the aqueous cleavage of the Si-O bond of Si(OH)3-OSi(OH)2F (a cluster model of SiO2) by F⁻, 3 further explicit waters, etchant at 1 mol/L, associative path by ωB97M-V/SMD//B3LYP-D4 (remark: this method missed its lab check) → free energy of the pre-reaction complex with respect to the isolated reactants at 25 °C -5.6 kJ mol⁻¹, free energy of the Si–F bond-forming transition state TS1 relative to the isolated reactants at 25 °C 30.1 kJ mol⁻¹, Gibbs free energy of the intermediate (adduct) relative to the separated reactants at 25 °C 6.0 kJ mol⁻¹, Gibbs energy at 25 °C of the second transition state, where the silicon–oxygen bond breaks, referenced to infinitely separated reactants 40.7 kJ mol⁻¹, G(product complex) − G(separated reactants) at 25 °C 21.3 kJ mol⁻¹
pentamolybdenum trisilicide (Mo5Si3) (I4/mcm, no. 140), W5Si3 structure, under uniaxial tensile stress along [001] by r²SCAN (remark: past the first instability in r2SCAN) → true stress at 25% elongation 28.3 GPa, true stress at 27.5% elongation 28.7 GPa, true stress at 30% elongation 28.9 GPa, true stress at 32.5% elongation 29.3 GPa, true stress at 35% elongation 29.5 GPa, true stress at 37.5% elongation 29.6 GPa
α-quartz SiO2(10-10) with 7.6 vicinal silanols per nm², after adsorbing 1.5 HCl per nm², 1.31 nm² cell by r²SCAN+rVV10 → vacuum-level shift ΔE_vac from the unmodified surface, with the slab-interior potential as reference 0.05 eV
AbC AbC-stacked HfSSe/ZrS2 heterobilayer with HfSSe on top, ordered S-Hf-Se from the bottom, stacking sequence read from the bottom up, capital letters denote anions, lattice-matched by strain by rev-vdW-DF2 with spin-orbit coupling (remark: not checked against measurements) → VBM at Γ relative to the vacuum level above -5.755 eV, share of the VBM partial charge density in layer 1 from the bottom 0.00 %, share of the VBM partial charge density in layer 2 from the bottom 100 %, energy of the conduction band bottom at M with the top-side vacuum level set to zero -5.455 eV, CBM weight on layer 1 from the bottom 96 %, CBM weight on layer 2 from the bottom 4 %
protonolysis channel of the gas-phase RuF5 + (CH3)2NNH2 reaction leading to Ru(CH3N(CH3)NH)F4 + HF by PBE0-D3(BJ)//ωB97X-D3(BJ) (remark: the same calculation in ωB97M-V missed its lab check on transition metals' reaction enthalpies; spin-contaminated; a ground state's spin is unsure) → ΔrH(298 K) -194.8 kJ mol⁻¹
bimolecular gas-phase exchange Sn(C2H5)(CH3)3 + Zn(C2H5)2 → Sn(C2H5)2(CH3)2 + Zn(C2H5)(CH3) by transition-state theory with Eckart tunneling on PBE0-D3(BJ)//ωB97X-D3(BJ) (remark: not checked against measurements) → log10(k∞/cm³ molecule⁻¹ s⁻¹) at 100 °C -34.6, log10(k∞/cm³ molecule⁻¹ s⁻¹) at 200 °C -30.8, log10(k∞/cm³ molecule⁻¹ s⁻¹) at 300 °C -28.2, log10(k∞/cm³ molecule⁻¹ s⁻¹) at 400 °C -26.4
indium gallium oxide (amorphous, 3 In per 1 Ga), O atom (bonded to 3 In and 1 Ga at 1.91 to 2.49 Å), pristine, quenched model 6 by r²SCAN with semicore states (remark: such values missed their lab check; a learned potential made the glass) → ¹⁷O quadrupolar coupling constant C_Q -1.08 MHz
ZrO2:La (Pca2₁, 6.25% cation-site substitution, 1.56% of O sites vacant for charge balance), (001) film, -3% biaxial strain, Zr30La2O63 SQS cell, homogeneous polarization switching via Pbcm with O crossing the cation planes by HSE06 on r²SCAN+rVV10 geometries → theoretical energy band gap (at the transition state) 4.8 eV
O vacancy near the interfaces of ZrO2 over SiO2 on Si(001), 4.7 Å inside the amorphous ZrO2 layer from interface 3 (second SiO2/ZrO2 boundary), 3 Zr neighbours bonded by HISS (remark: one site in one model; a metastable level in HSE06; the same calculation in HSE06 missed its lab check) → Et − Ev (+1/0), Si 0.66 eV
cubic Y2O3 (Ia-3), Sb on Y's site, on the Y site with 6 O neighbours at a mean 2.28 Å, net spin 0 μB at charge +2 and 1 μB at charge +1 by DD-r²SCAN (remark: one charge is never the lowest (negative U); the host also self-traps holes; such values missed their lab check) → vertical emission energy for radiative capture of a hole by the defect in charge state +1 2.52 eV, vertical valence-band-to-defect transition energy, initial charge +2 5.87 eV
hydroxylated Al2O3(0001) of the α phase, with 15.3 bridging OH groups per nm², reaction O-H* + InEt3 → O-InEt2* + C2H6 (first ligand exchange), lateral cell size 1.37 nm² by RPBE//r²SCAN+rVV10 (remark: not checked against measurements) → E_ads before reaction (negative = bound) 0.31 eV, net energy change from isolated reactants to isolated products -0.67 eV, energy of the adsorbed products relative to the separated reactants, prior to desorption -0.39 eV, desorption energy E_des of the gaseous product -0.29 eV
gaseous Ru(EtCp)Me(CO)2, name: dicarbonyl(ethylcyclopentadienyl)(methyl)ruthenium by G0W0@ωB97X-D3(BJ)//ωB97X-D3(BJ) (remark: not checked against measurements) → binding energy of occupied level 7, counted from the highest, with levels of like energy grouped 12.6 eV, binding energy of occupied level 8, counted from the highest, with levels of like energy grouped 12.7 eV, binding energy of occupied level 9, counted from the highest, with levels of like energy grouped 13.1 eV, binding energy of occupied level 10, counted from the highest, with levels of like energy grouped 13.5 eV, binding energy of occupied level 11, counted from the highest, with levels of like energy grouped 13.6 eV, binding energy of occupied level 12, counted from the highest, with levels of like energy grouped 14.1 eV